First-principles data

[GW (G0W0 from PBE)] calcium-ferrite-type CaGa2O4 (Pnma): computed electronic band gap = 5.0 eV
[PET-OMat-S+D3(BJ) (machine-learned potential)] orthorhombic Cu2ZnTiS4 (No. 31): G_VRH = 18.25 GPa, Young's modulus E in the Hill approximation = 51.12 GPa, Poisson's ratio from the Hill-averaged bulk and shear moduli = 0.400, longitudinal wave speed c_L in a polycrystal = 5.153 km s⁻¹, isotropic aggregate V_S = 2.101 km s⁻¹, θ_D^el = 267.8 K
[rVV10] triclinic C48H20I4 (No. 2): volume = 12 Å³ per atom
[HSE] orthorhombic CoPtPd2 (No. 47): bulk elastic modulus = 181 GPa
[r²SCAN] monoclinic AgAu3In (No. 15): bulk elastic modulus = 121 GPa
[HSE] orthorhombic Sc3BiO7 (No. 63) (remark: doubtful: it includes the strain energy of another functional's geometry): formation energy from the elements = -2.7 eV per atom
[GGA-PBEsol] tetragonal Ta2Co (No. 140), uniaxially strained by -1.6% along [001]: ΔE vs. the undeformed cell = 3.798 meV per atom, uniaxial stress (+ tensile, − compressive) = -4.856 GPa
[vdW-DF-cx] VF4 (P21/c), spins ferromagnetic: net magnetization = 0.2 μ_B/atom